Computed values

DFT-r2SCAN predicts that a neutral vacancy on the Ag sublattice in Ag2HgGeTe2S2 (P1, triclinic) (silver chemical potential at its upper limit) has a ΔEf of 0.49 eV.
DFT-r2SCAN predicts that the (0 1 0) face of BiCu3S4 (Pmn21, orthorhombic) has a hydrogen adsorption energy calculated with the r²SCAN functional of -0.33 eV, a chlorine adsorption energy calculated with the r²SCAN functional of 0.00 eV and a r2SCAN adsorption energy of H relative to that of Cl of -0.32 eV.
DFT-r2SCAN predicts that chalcopyrite CdSnAs2 (I-42d) has a bulk modulus B0 of 55 GPa.
DFT-r2SCAN gives Tm2Co3Si5 (C2/c, monoclinic) (remark: 4f moments left out; the magnetic order is undecided) a net magnetic moment μ of 0.06 μB per atom.
r2SCAN+rVV10, against HSE06's band edges gives H in an interstitial position in Bi4Te3Se3 (R3m, rhombohedral) an E_f(H_i⁺, EF = E_VBM) of 0.83 eV.
rev-vdW-DF2 gives AlSe (R3m, rhombohedral) a density ρ of 3.51 g/cc and an E_hull (compound itself excluded from the hull) of -5 meV/atom.
DFT-r2SCAN predicts that CuHgSeCl (Pbam) has a shear elastic modulus of 12 GPa and a tensile modulus of 33 GPa.
an estimate of Ce³⁺'s light (r2SCAN+U ΔSCF and a learned potential's force constants, scaled to measurement) gives Sr4Zr3O10 (Pbca, orthorhombic) an estimated photon energy of 5d → 4f emission from trivalent cerium of 2.66 eV.
DFT-r2SCAN gives a neutral vacancy on the Pr sublattice in PrPdSnH2 (P63/mmc, hexagonal) (remark: 4f moments left out) a vacancy-induced change in total magnetic moment of 0.00 Bohr magnetons.
DFT-r2SCAN gives the (012) surface of TaCoSi (Pnma) (no spin) a workfunction of 4.38 eV.
r2SCAN+rVV10 gives the (10-14) face of B6P (R-3m, rhombohedral) an E_surf of 3.55 J/m^2.
DFT-r2SCAN gives the (1 0 0) face of LuPSe (Pnma, orthorhombic) an E_surf of 0.25 J/m^2.